Relaxed structures from a DFT study of a free-standing 1.36 nm diameter [110] nanowire of Al3Zr (I4/mmm); D023 structure, 48 atoms per repeat

They can include metastable forms, forms that only their symmetry keeps from distorting, and reference structures, such as a clean host or a free molecule. Many lattices were held, and may come from another functional.

A wire (36 Al and 12 Zr atoms), relaxed in PBEsol:
48
Lattice="5.654 0 0 0 24 0 0 -12 20.7846" pbc="T F F"
Al 1.422 6.698 5.187
Al 4.232 6.698 5.187
Al 1.472 3.826 5.337
Al 4.182 3.826 5.337
Al 1.41 9.62 5.27
Al 4.244 9.62 5.27
Al 0 2.174 7.171
Al 0 8.102 7.228
Al 2.827 11.253 7.239
Zr 0 5.277 7.316
Al 2.827 5.286 7.266
Zr 2.827 8.122 7.321
Zr 2.827 2.428 7.378
Zr 0 10.868 7.362
Al 1.402 0.842 9.296
Al 4.252 0.842 9.296
Al 1.396 3.794 9.294
Al 4.258 3.794 9.294
Al 1.422 6.699 9.303
Al 4.232 6.699 9.303
Al 1.445 9.573 9.342
Al 4.21 9.573 9.342
Al 1.44 12.32 9.396
Al 4.214 12.32 9.396
Zr 2.827 2.542 11.335
Zr 0 5.285 11.258
Zr 2.827 8.089 11.293
Al 0 2.489 11.394
Al 2.827 5.292 11.431
Al 0 8.078 11.428
Zr 0 10.831 11.378
Zr 0 -0.259 11.458
Al 2.827 -0.37 11.557
Al 2.827 11.16 11.551
Al 1.353 1.18 13.514
Al 4.301 1.18 13.514
Al 1.38 3.952 13.527
Al 4.274 3.952 13.527
Al 1.386 6.674 13.54
Al 4.269 6.674 13.54
Al 1.378 9.475 13.459
Al 4.276 9.475 13.459
Al 2.827 2.462 15.342
Al 2.827 8.209 15.329
Zr 0 2.624 15.731
Al 0 5.348 15.726
Zr 2.827 5.33 15.729
Zr 0 8.075 15.682

A wire (36 Al and 12 Zr atoms), relaxed in r2SCAN:
48
Lattice="5.654 0 0 0 24 0 0 -12 20.7846" pbc="T F F"
Al 1.428 6.693 5.185
Al 4.226 6.693 5.185
Al 1.417 9.63 5.241
Al 4.237 9.63 5.241
Al 1.477 3.83 5.324
Al 4.177 3.83 5.324
Al 0 2.169 7.165
Al 0 8.106 7.202
Al 2.827 11.259 7.25
Zr 0 5.269 7.312
Al 2.827 5.281 7.251
Zr 2.827 8.132 7.315
Zr 0 10.888 7.344
Zr 2.827 2.405 7.361
Al 1.4 0.832 9.303
Al 4.254 0.832 9.303
Al 1.395 3.783 9.294
Al 4.259 3.783 9.294
Al 1.424 6.7 9.299
Al 4.23 6.7 9.299
Al 1.446 9.591 9.343
Al 4.208 9.591 9.343
Al 1.448 12.334 9.4
Al 4.207 12.334 9.4
Zr 2.827 2.532 11.343
Zr 0 5.288 11.264
Zr 2.827 8.095 11.298
Al 0 2.481 11.403
Al 2.827 5.29 11.442
Al 0 8.087 11.436
Zr 0 10.851 11.392
Zr 0 -0.288 11.464
Al 2.827 11.17 11.548
Al 2.827 -0.39 11.556
Al 1.351 1.168 13.517
Al 4.303 1.168 13.517
Al 1.376 3.948 13.535
Al 4.278 3.948 13.535
Al 1.384 6.676 13.547
Al 4.27 6.676 13.547
Al 1.376 9.48 13.469
Al 4.278 9.48 13.469
Al 2.827 2.447 15.319
Al 2.827 8.216 15.304
Zr 2.827 5.323 15.75
Al 0 5.353 15.718
Zr 0 8.085 15.714
Zr 0 2.623 15.762

A wire (36 Al and 12 Zr atoms, net moment 2.6 μB), relaxed in r2SCAN:
48
Lattice="5.654 0 0 0 24 0 0 -12 20.7846" pbc="T F F"
Al 1.417 6.686 5.195
Al 4.237 6.686 5.195
Al 1.435 3.802 5.282
Al 4.219 3.802 5.282
Al 1.404 9.604 5.255
Al 4.25 9.604 5.255
Al 0 2.192 7.176
Al 2.827 5.277 7.228
Al 0 8.11 7.222
Al 2.827 11.255 7.237
Zr 0 5.278 7.333
Zr 2.827 8.133 7.319
Zr 0 10.898 7.348
Zr 2.827 2.43 7.361
Al 1.399 0.844 9.297
Al 4.255 0.844 9.297
Al 1.398 3.789 9.303
Al 4.256 3.789 9.303
Al 1.424 6.702 9.307
Al 4.23 6.702 9.307
Al 1.447 9.596 9.344
Al 4.207 9.596 9.344
Al 1.461 12.345 9.392
Al 4.193 12.345 9.392
Zr 0 5.289 11.275
Zr 2.827 8.101 11.309
Al 0 2.482 11.403
Zr 2.827 2.534 11.355
Al 2.827 5.293 11.443
Al 0 8.093 11.437
Zr 0 10.867 11.385
Zr 0 -0.288 11.463
Al 2.827 11.178 11.541
Al 2.827 -0.38 11.557
Al 1.345 1.161 13.525
Al 4.309 1.161 13.525
Al 1.379 3.941 13.536
Al 4.275 3.941 13.536
Al 1.385 6.677 13.541
Al 4.269 6.677 13.541
Al 1.36 9.49 13.478
Al 4.294 9.49 13.478
Al 2.827 2.436 15.335
Al 2.827 8.221 15.305
Al 0 5.329 15.648
Zr 0 8.058 15.723
Zr 0 2.606 15.764
Zr 2.827 5.331 15.753
